Au2AgPt3Ca3Sr3 (space group C2) / r2SCAN / mean Au–neighbor distance (9 nearest neighbors): 3.080 angstrom / mean Ag–neighbor distance (9 nearest neighbors): 3.100 angstrom
AuAg2Pt3Ca3Sr3 (space group C2) / r2SCAN / mean Au–neighbor distance (9 nearest neighbors): 3.079 angstrom / mean Ag–neighbor distance (9 nearest neighbors): 3.099 angstrom